At the PET-OMAD-S (machine-learned potential) level, Hg2Zn5S7 [R3m, #160] shows a bulk modulus B of 69 GPa.